Computed values

Formula & Symmetry & Functional & Result \\
\hline
monoclinic HIRb2S & P2_1/m & r2SCAN+rVV10 & 4p-projected electron count per Rb site in the occupied bands 6.0; centroid of the occupied Rb 4p PDOS (E_VBM = 0) -9.72 eV; 1s-projected electron count per H site in the occupied bands 0.9; centroid of the occupied H 1s PDOS (E_VBM = 0) -7.31 eV; 3p-projected electron count per S site in the occupied bands 5.0; centroid of the occupied S 3p PDOS (E_VBM = 0) -0.92 eV \\
Ag12Au3In & P4/mmm & DFT-r2SCAN & 4d-projected electron count per Ag site in the occupied bands 9.9; normalized first moment of the occupied Ag 4d projected density of states about E_F -4.81 eV; 5d-projected electron count per Au site in the occupied bands 9.8; normalized first moment of the occupied Au 5d projected density of states about E_F -4.29 eV; 5s-projected electron count per In site in the occupied bands 1.4; normalized first moment of the occupied In 5s projected density of states about E_F -5.96 eV \\
monoclinic Fe3Ir2 & C2/m & DFT-r2SCAN & 3d-projected electron count per Fe site in the occupied bands 6.6; normalized first moment of the occupied Fe 3d projected density of states about E_F -3.37 eV; 5d-projected electron count per Ir site in the occupied bands 8.1; normalized first moment of the occupied Ir 5d projected density of states about E_F -3.57 eV \\
monoclinic Cl6K3Mo & P2_1/c & r2SCAN+U+rVV10 & 3p-projected electron count per K site in the occupied bands 6.0; centroid of the occupied K 3p PDOS (E_VBM = 0) -12.04 eV; 4d-projected electron count per Mo site in the occupied bands 4.5; centroid of the occupied Mo 4d PDOS (E_VBM = 0) -2.41 eV; 3p-projected electron count per Cl site in the occupied bands 5.6; centroid of the occupied Cl 3p PDOS (E_VBM = 0) -2.04 eV \\
Co3Al2Si3O12 & Ia-3d & r2SCAN+U & 3d-projected electron count per Co site in the occupied bands 7.2; centroid of the occupied Co 3d PDOS (E_VBM = 0) -2.82 eV; 3p-projected electron count per Al site in the occupied bands 0.7; centroid of the occupied Al 3p PDOS (E_VBM = 0) -5.54 eV; 3p-projected electron count per Si site in the occupied bands 0.9; centroid of the occupied Si 3p PDOS (E_VBM = 0) -5.36 eV \\
Ca3Cm2Sb3O14 & P-1 & DFT-r2SCAN & 5p-projected electron count per Sb site in the occupied bands 1.1; normalized first moment of the occupied Sb 5p projected density of states about E_F -5.25 eV; 2p-projected electron count per O site in the occupied bands 5.1; normalized first moment of the occupied O 2p projected density of states about E_F -2.87 eV \\
hexagonal BaPbZn & P6_3/mmc & DFT-r2SCAN & 6p-projected electron count per Pb site in the occupied bands 4.2; normalized first moment of the occupied Pb 6p projected density of states about E_F -1.77 eV \\
tetragonal Ag3Al4SnSr2 & P-4m2 & DFT-r2SCAN & 4d-projected electron count per Ag site in the occupied bands 9.8; normalized first moment of the occupied Ag 4d projected density of states about E_F -5.48 eV; 3p-projected electron count per Al site in the occupied bands 2.5; normalized first moment of the occupied Al 3p projected density of states about E_F -2.53 eV; 5s-projected electron count per Sn site in the occupied bands 1.3; normalized first moment of the occupied Sn 5s projected density of states about E_F -7.93 eV \\